{"compound": "I-42d AgInS2(110) on P63/mmc WS2(0001)", "method": "r²SCAN+rVV10", "work of separation [J/m²]": 0.24, "shortest interatomic distance across the interface [Å]": 3.12, "interface dipole potential step ΔV [eV]": 0.10}
{"compound": "zirconium germanate (001) [I41/a]/indium oxide (100) [Ia-3] stack", "method": "r²SCAN+rVV10", "work of separation [J/m²]": 1.59, "shortest interatomic distance across the interface [Å]": 1.98, "interface dipole potential step ΔV [eV]": -0.46}